DFT results

At the PET-OMAD-S (machine-learned potential) level, ZrTa3Si4C8 (I-4m2) shows a bulk modulus of 193 GPa.
At the PET-MAD-S 1.6 (machine-learned potential) level, BaZn₂Si₂ (#44) shows a bulk modulus of 59 GPa.
According to GFN1-xTB (tight binding), In₅GaP₆ (#156) has a bulk modulus of 69 GPa.
According to SevenNet-l3i5 (machine-learned potential), LaLuO₂S (#156) has a bulk modulus of 44 GPa.
According to PET-MAD-S 1.6 (machine-learned potential), Ag₂ZrWO₆ (#148) has a bulk modulus of 168 GPa.
According to MACE-MPA-0 (machine-learned potential), Cd₂Mg₂S₃Te (#156) has a bulk modulus of 45 GPa.
According to SevenNet-0 (machine-learned potential), MgCo7O8 (P3m1) (remark: not the ground state) has a bulk modulus of 102 GPa.
According to MACE-MPA-0 (machine-learned potential), Sc₂ZnO₄ (#160) has a bulk modulus of 147 GPa.
According to revPBE+D3(BJ), InAlO3 (R32) has a bulk modulus of 191 GPa.
At the MACE-MPA-0 (machine-learned potential) level, Ta₃HfC₂ (#194) shows a bulk modulus of 250 GPa.
When KF (Fm-3m) is measured, the bulk modulus is 31.8 GPa. At the GGA-PBEsol level, KF (#225) shows a bulk modulus of 34 GPa.
According to SevenNet-l3i5 (machine-learned potential), CdZn2In2O6 (R3m) has a bulk modulus of 126 GPa.
Experimentally, BaTiO3 (Pm-3m) has a bulk modulus of 200 GPa (cubic perovskite). At the GGA-PBEsol level, cubic BaTiO₃ shows a bulk modulus of 180 GPa.
According to MACE-MPA-0 (machine-learned potential), KLi₂AuO₂ (#1) has a bulk modulus of 29 GPa.
According to MACE-MPA-0 (machine-learned potential), MgAl2HfO6 (P-3m1) has a bulk modulus of 171 GPa.
According to PET-OMat-S (machine-learned potential), In₅AlSb₆ (#8) has a bulk modulus of 41 GPa.
At the rVV10 level, Zr₄S₂Se₃Te₃ (#156) shows a bulk modulus of 35 GPa.
At the GGA-PBEsol level, MgIr₂O₄ (#227) shows a bulk modulus of 180 GPa.
At the GGA-PBEsol level, cubic antiperovskite Rb₃AuO shows a bulk modulus of 18 GPa.
According to PBE+D3(BJ), Ba₃PbO (#221) (at the lattice parameters of Sr₃PbO) has a bulk modulus of 80 GPa.
At the PET-OMat-S (machine-learned potential) level, WMoCo₆ (#187) shows a bulk modulus of 242 GPa.
According to GGA-PBE, Pb₄Al₂TaNbO₁₂ (#139) has a bulk modulus of 172 GPa.
At the GGA-PBEsol level, InScN2 (P3m1) shows a bulk modulus of 127 GPa.
Measurements on In (fct, I4/mmm) find a bulk modulus of 41.1 GPa. At the MACE-MPA-0 (machine-learned potential) level, In (#225) shows a bulk modulus of 29 GPa.